Calculated properties

When W growth on W(110) by thermal ALD, half-cycle A: WCl6, half-cycle B: CH3CH(CH3)OH (doses: 10 Pa for 2 s then 100 Pa for 10 s, with 5 s purges) is calculated with a mean-field microkinetic model on RPBE//rev-vdW-DF2 (worse than guessing on published processes) (remark: this model missed its lab check; no growth of W, with solid WCl2 favoured; that may be false, as this functional puts deposition too far uphill), the net number of W atoms deposited per unit area per cycle at 100 °C is 0.00 atoms/nm² and the net number of W atoms deposited per unit area per cycle at 200 °C is 0.00 atoms/nm².